Computed values

4H-silicon carbide, point defect Rh(i), 4H polytype, charge +1, spin 1, about C3v symmetry, nucleus: Si with 4 C at 1.79 to 2.04 Å and 1 Rh at 2.17 Å, 2.17 Å from the atom with the most spin, mean of 3 alike
functional: hybrid DFT (HSE06)
remark: the ground state is unsure; the isotropic part lacks core polarization
²⁹Si isotropic hyperfine coupling constant: 2.35 MHz
A_dip(²⁹Si) (A∥ = A_iso + 2A_dip): 2.22 MHz

amorphous In-Ga-O with In:Ga = 1:5, O atom (bonded to 1 In and 2 Ga; 3.41 Å from the defect) at interstitial H (charge -1; as H on metal; nearest metals Ga at 1.6 Å, In at 2.0 Å, In at 3.3 Å, Ga at 3.4 Å and Ga at 3.5 Å)
functional: DFT (r2SCAN)
remark: not checked against measurements; a learned potential made the glass; usually not the lowest form at this charge; without the cell's charged background, about 0.2 eV higher per unit of positive charge; with the core hole its sign may differ
initial-state ΔBE(O 1s) vs. the O mean in the defect-free film: 0.15 eV
initial-state O 1s core-level binding energy shift relative to the same atom in the defect-free structure: -0.13 eV

aqueous Si–H hydrolysis on silicon with H3PO4 as promoter (cluster model: Si(SiH3)2F-H), 3 additional explicit water molecules, 1 M etchant, associative mechanism
functional: PBE0-D3(BJ)/SMD//B3LYP-D4
remark: this method missed its lab check; in ωB97M-V/SMD it lies below a neighboring minimum, so is no barrier from that side
relative Gibbs energy of TS2 (hydrogen transfer, 25 °C, separated reactants as zero): 52.7 kJ mol⁻¹

amorphous Y2Si2O7, one H2O molecule, at one cell's bottleneck, in a ring of 3 Y, 3 Si and 6 O atoms, centred 1.67 Å from the nearest atom of the undisturbed glass, closest contact H to O 1.72 Å
functional: r2SCAN+rVV10
remark: a learned potential made the glass; for the intact gas, which may also react with the glass; a lower path may be missing
diffusion jump length λ: 2.6 Å
largest net host-atom displacement for the hop across the barrier: 0.7 Å
single-hop migration barrier from the shallower site (coarser settings): 0.10 eV
barrier height of that single hop above the lower of its two minima, at coarser numerical settings: 1.27 eV

Bi on Ti's site in amorphous Ti38B25N37, mean over sites
functional: RPBE on r2SCAN geometries
remark: not checked against measurements; a learned potential made the glass; some hops differ from the host atom's; only 2 sites gave a value; sites were chosen for an easy hop of the host's atom
binding energy to a neighboring Ti vacancy (positive = attractive): 0.59 eV
ΔQ relative to Ti self-diffusion (ΔEm − Eb, vacancy mechanism, Eb > 0 for attraction): -1.28 eV

Si(110) surface with all other sites capped by H, band of the Si-H stretch of SiH bonded to three Si (one mode per cell) at the reacting site after the step Cl* + H* → HCl(g) (at two top atoms that face each other across a trough (Ge-Cl and Ge-H)), supercell cross-section 1.3 nm²
functional: DFT-PBEsol
remark: not checked against measurements; the product may have lower forms
surface-normal component of the infrared intensity per cell: 6.8 km/mol

tantalum hemicarbide (Ta2C) (No. 164), diffusion of interstitial zinc
functional: optB86b-vdW on r2SCAN geometries
remark: not checked against measurements
migration barrier within the (001) plane: 3.57 eV
upper bound on the migration barrier for three-dimensional diffusion: 4.29 eV
solution energy at the highest saddle point, relative to bulk Zn: 8.18 eV

anatase TiO2 (I41/amd), Co on Ti's site, charge +1, spin 1, about Cs symmetry, nucleus: O with 1 Co at 1.90 Å and 2 Ti at 1.92 to 1.98 Å, 1.9 Å from the atom with the most spin, mean of 2 alike
functional: r2SCAN on HSE06 geometries
remark: a lower, rearranged state exists; in a test radical the isotropic part was over 25% off the all-electron value
¹⁷O isotropic hyperfine coupling constant: -0.28 MHz
axial component of the ¹⁷O hyperfine tensor, (A∥ − A_iso)/2: 1.62 MHz